{"formula": "orthorhombic Sc-Nb-Pd-Sn compound ScNbPd2Sn2", "sg": "No. 31", "xc": "r²SCAN", "computed SOC-corrected minimum direct gap [eV]": 0.55}
{"formula": "orthorhombic Ba1 Cu1 Sb1 Se3", "sg": "No. 55", "xc": "r2SCAN+rVV10", "computed SOC-corrected minimum direct gap [eV]": 0.90}
{"formula": "monoclinic O4 P1 Sr1 Tl1", "sg": "No. 11", "xc": "r2SCAN+rVV10", "computed SOC-corrected minimum direct gap [eV]": 4.43}
{"formula": "monoclinic cesium rubidium potassium iodide Cs3RbK2I6", "sg": "No. 12", "xc": "r2SCAN+rVV10", "computed SOC-corrected minimum direct gap [eV]": 4.11}